YPdAu4 (R3m)
functional: hybrid DFT (HSE06)
heat of formation: -0.59 eV atom⁻¹

Sn2NbTe6 (C2/m)
functional: optB86b-vdW
density of states within about 0.2 eV of the Fermi energy: 0.593 states/eV per atom

tetragonal In4GaAl3As8 (P-4m2)
functional: DFT (r2SCAN)
calculated minimum direct band gap: 0.936 eV

MgAg2SnSe4 (P-42m), -3% uniaxial strain along [001]
functional: PET-MAD-S 1.6 (machine-learned potential)
volume per atom: 27.2 A^3/atom